First-principles data

Calculations on Zr5Ti3Cd4Au4 (Pm) with r²SCAN yield a density of 9.653 g/cm³, a mean distance to the nearest neighbour of 2.860 Å, a lattice constant a of 6.430 Å, a lattice constant b of 3.392 Å, a lattice constant c of 14.49 Å and a β of the conventional cell of 90.12 °. With r²SCAN, we obtain for Sc5PBiAs3 (Imm2) a density of 5.324 g/cm³, a mean distance to the nearest neighbour of 2.715 Å, a lattice constant a of 3.890 Å, a lattice constant b of 5.594 Å, a lattice constant c of 19.76 Å and a mean distance from Bi to its 6 nearest neighbours of 2.904 Å. With r²SCAN, we obtain for WTa4Nb2 (Cm) a density of 14.65 g/cm³, a mean distance to the nearest neighbour of 2.805 Å, a lattice constant a of 18.82 Å, a lattice constant b of 4.627 Å, a lattice constant c of 2.862 Å and a β of the conventional cell of 96.02 °. With r²SCAN+D3(BJ), we obtain for Nb2PdS6 (C2/m) a density of 4.640 g/cm³, a mean distance to the nearest neighbour of 2.399 Å, a lattice constant a of 11.80 Å, a lattice constant b of 3.276 Å, a lattice constant c of 9.941 Å and a β of the conventional cell of 115.5 °.